Within ensemble Monte Carlo (on r2SCAN's valleys corrected by HSE06), orthorhombic CdSiP2 [Pna21] (bands: hse06, direction: fastest, kelvin: 600, field: 100, length: 50) (remark: with couplings borrowed from higher states) is found to have a μ_e along the field (Monte Carlo, 600 K) of 55 cm²/(V s).
Within ensemble Monte Carlo (on r2SCAN's valleys corrected by HSE06), Ga2S3 [Imm2] (bands: hse06, direction: fastest, kelvin: 600, field: 100, length: 50) is found to have a μ_e along the field (Monte Carlo, 600 K) of 150 cm²/(V s).
chalcopyrite ZnSnP2 [I-42d] (bands: hse06, direction: fastest, kelvin: 600, field: 100, length: 50) was studied in ensemble Monte Carlo (on r2SCAN's valleys corrected by HSE06), where its μ_e along the field (Monte Carlo, 600 K) equals 970 cm²/(V s).